Computed values

## rhombohedral InGaZnO$_{4}$ [R3m], +0.75% biaxial strain in the (0001) plane
GGA-PBE results
remark: doubtful
directional harmonic mean hole mass ⟨1/m$_{h}$*⟩⁻¹: 0.998 m0

## Al2AsSb [P-4m2], +3% biaxial strain in the (001) plane, other dimensions held
revPBE results
directional harmonic mean hole mass ⟨1/m$_{h}$*⟩⁻¹: 0.128 m0
strain energy: 17.94 meV/atom
mean in-plane stress σ$_{∥}$ (positive = tensile): 3.291 GPa

## trigonal HfSi$_{3}$C$_{4}$ [P3m1]
GGA-PBEsol results
remark: doubtful
directional harmonic mean hole mass ⟨1/m$_{h}$*⟩⁻¹: 0.623 m0

## rhombohedral AlSc$_{4}$N$_{5}$ [R$\bar{3}$m], -1% biaxial strain in the (0001) plane
GGA-PBE results
remark: doubtful: the gap is so narrow that the bands may be inverted
directional harmonic mean hole mass ⟨1/m$_{h}$*⟩⁻¹: 0.396 m0

## orthorhombic Li$_{4}$MoCrO$_{8}$ [Amm2], -2.4% uniaxial strain along [010], other dimensions held
GGA-PBEsol results
directional harmonic mean hole mass ⟨1/m$_{h}$*⟩⁻¹: 1.858 m0
strain energy: 2.319 meV/atom
σ$_{uniaxial}$ (tensile > 0): -2.330 GPa

## Sr2H2ClBr [P4mm]
GGA-PBEsol results
directional harmonic mean hole mass ⟨1/m$_{h}$*⟩⁻¹: 0.789 m0
Hill shear modulus: 22.81 GPa
aggregate Young's modulus Y (VRH): 57.41 GPa
single-crystal elastic constant C11: 78.07 GPa
single-crystal elastic constant C12: 22.71 GPa

## trigonal GaAlN$_{2}$ [P3m1], +3% biaxial strain in the (0001) plane
GGA-PBEsol results
directional harmonic mean hole mass ⟨1/m$_{h}$*⟩⁻¹: 0.565 m0
mean in-plane stress σ$_{∥}$ (positive = tensile): 11.85 GPa

## orthorhombic InGa$_{2}$AlSb$_{4}$ [Pmm2]
PW91 results
remark: doubtful: the gap is so narrow that the bands may be inverted
directional harmonic mean hole mass ⟨1/m$_{h}$*⟩⁻¹: 0.043 m0

## GeSb$_{2}$SeTe$_{3}$, 2D form, +1% uniaxial strain along a shortest lattice vector
GLLB-SC results
directional harmonic mean hole mass ⟨1/m$_{h}$*⟩⁻¹: 0.270 m0

## monoclinic GeSiO$_{4}$ [C2], +1.5% biaxial strain in the (001) plane, other dimensions held
LDA results
remark: doubtful
directional harmonic mean hole mass ⟨1/m$_{h}$*⟩⁻¹: 3.175 m0

## trigonal Ga$_{2}$AlP$_{2}$As [P3m1], -3.6% biaxial strain in the (0001) plane
GGA-PBEsol results
directional harmonic mean hole mass ⟨1/m$_{h}$*⟩⁻¹: 0.225 m0

## orthorhombic W$_{3}$MoSe$_{8}$ [Imm2], -2.25% biaxial strain in the (010) plane
GFN1-xTB (tight binding) results
remark: doubtful
directional harmonic mean hole mass ⟨1/m$_{h}$*⟩⁻¹: 0.974 m0

## tetragonal Rb$_{3}$TaSe$_{4}$ [I$\bar{4}$2m]
GGA-PBE results
remark: doubtful
directional harmonic mean hole mass ⟨1/m$_{h}$*⟩⁻¹: 2.995 m0

## tetragonal K$_{2}$TaNbO$_{6}$ [P4/mmm]
GGA-PBEsol results
remark: doubtful
directional harmonic mean hole mass ⟨1/m$_{h}$*⟩⁻¹: 1.458 m0

## orthorhombic SnO [Cmce]
rev-vdW-DF2 results
directional harmonic mean hole mass ⟨1/m$_{h}$*⟩⁻¹: 0.882 m0

## tetragonal HfSi$_{5}$N$_{8}$ [I$\bar{4}$]
GFN1-xTB (tight binding) results
remark: doubtful
directional harmonic mean hole mass ⟨1/m$_{h}$*⟩⁻¹: 3.468 m0

## monoclinic InGa$_{2}$AlO$_{6}$ [Cm]
GGA-PBE results
directional harmonic mean hole mass ⟨1/m$_{h}$*⟩⁻¹: 3.056 m0

## SnZnO2 [P4mm]
PBE+D3(BJ) results
remark: doubtful
directional harmonic mean hole mass ⟨1/m$_{h}$*⟩⁻¹: 1.007 m0

## MgCdSnGeO6 [R3], +3% biaxial strain in the (0001) plane, other dimensions held
GLLB-SC results
directional harmonic mean hole mass ⟨1/m$_{h}$*⟩⁻¹: 2.183 m0

## cubic CdS [F$\bar{4}$3m]
GGA-PBEsol results
directional harmonic mean hole mass ⟨1/m$_{h}$*⟩⁻¹: 0.270 m0
observed: CdS (phase not stated): hole mass = 0.8 m_e (weighted average)

## monoclinic Sn$_{2}$Ge$_{2}$SSe$_{3}$ [Pm]
LDA (VWN) results
directional harmonic mean hole mass ⟨1/m$_{h}$*⟩⁻¹: 0.345 m0

## orthorhombic Ta$_{2}$O$_{5}$ [Pmm2], +0.8% biaxial strain in the (001) plane
LDA results
directional harmonic mean hole mass ⟨1/m$_{h}$*⟩⁻¹: 1.837 m0
strain energy: 1.769 meV/atom
mean in-plane stress σ$_{∥}$ (positive = tensile): 3.260 GPa

## SiGe3O8 [Immm], -3% biaxial strain in the (001) plane
LDA results
directional harmonic mean hole mass ⟨1/m$_{h}$*⟩⁻¹: 1.230 m0
strain energy: 44.39 meV/atom
mean in-plane stress σ$_{∥}$ (positive = tensile): -27.79 GPa

## Ba3MgSn4O12 [Pmm2]
GGA-PBEsol results
remark: doubtful
directional harmonic mean hole mass ⟨1/m$_{h}$*⟩⁻¹: 2.215 m0

## tetragonal Rb$_{6}$PbO$_{5}$ [I4mm]
GGA-PBE results
remark: doubtful
directional harmonic mean hole mass ⟨1/m$_{h}$*⟩⁻¹: 6.277 m0

## In$_{3}$Se$_{2}$S, 2D form
GGA-PBE results
remark: doubtful
directional harmonic mean hole mass ⟨1/m$_{h}$*⟩⁻¹: 3.700 m0

## 4H-SiC, +1.5% biaxial strain in the (0001) plane
TASK results
directional harmonic mean hole mass ⟨1/m$_{h}$*⟩⁻¹: 0.489 m0
observed: unstrained SiC (4H, P63mc): hole mass = 1 m_e (300 K)

## In2GaAl3Sb6 [Cm]
GGA-PBE results
remark: doubtful: the gap is so narrow that the bands may be inverted
directional harmonic mean hole mass ⟨1/m$_{h}$*⟩⁻¹: 0.049 m0

## monoclinic Al$_{6}$Se$_{5}$S [Cm]
PBE+D3 results
directional harmonic mean hole mass ⟨1/m$_{h}$*⟩⁻¹: 0.449 m0

## Ba2LaNbO6 [C2/m], -3.6% biaxial strain in the (001) plane, other dimensions held
r²SCAN results
directional harmonic mean hole mass ⟨1/m$_{h}$*⟩⁻¹: 2.439 m0
strain energy: 39.16 meV/atom
mean in-plane stress σ$_{∥}$ (positive = tensile): -11.62 GPa

## rhombohedral SrTiO$_{3}$ [R3m]
LDA (VWN) results
remark: doubtful
directional harmonic mean hole mass ⟨1/m$_{h}$*⟩⁻¹: 1.133 m0

## trigonal Ga$_{2}$PAs [P3m1], +4.5% biaxial strain in the (0001) plane, other dimensions held
GGA-PBEsol results
directional harmonic mean hole mass ⟨1/m$_{h}$*⟩⁻¹: 0.179 m0
strain energy: 45.39 meV/atom
mean in-plane stress σ$_{∥}$ (positive = tensile): 6.952 GPa